Crystal  Symmetry  System  Method  Net spin moment of the cell [μB]  Largest spin moment on one atom [μB]
YBaCuFeO5  P4mm  N substituting for O (5-fold site), 5% N  PBEsol  16.67  3.134